Calculated properties

| compound | space group | functional | remark | formation energy [eV/atom] |
|---|---|---|---|---|
| WMo$_{2}$O$_{8}$ | P$\bar{3}$m1 | DFT (r2SCAN) | doubtful: it includes the strain energy of another functional's geometry | -2.07 |
| Zr$_{3}$Sn$_{2}$S$_{5}$Se$_{5}$ | P3m1 | SOGGA | doubtful: it includes the strain energy of another functional's geometry | -1.01 |
| BaGaAs | P3m1 | MS2 | - | -0.75 |
| Pr$_{2}$CoCu$_{3}$B$_{4}$ | C222 | DFT (PBEsol) | - | -0.10 |
| AlYZn$_{4}$ | P6/mmm | DFT (r2SCAN) | - | -0.31 |
| Zr2SnSSe5 | P3m1 | rVV10 | - | -1.04 |
| BeMgSn2P4 | I-42m | DFT (PBEsol) | - | -0.25 |
| SrCu2Ga | R-3m | DFT (PBEsol) | - | -0.25 |